Computed values

At the r2SCAN level, InGaSb2 [P3m1] shows an atomic volume of 32.0 A^3/atom.
According to PET-OMAD-S (machine-learned potential), ordered Rb0.5Na0.5H [P4/mmm, no. 123] has a formation energy per atom of -0.10 eV/atom.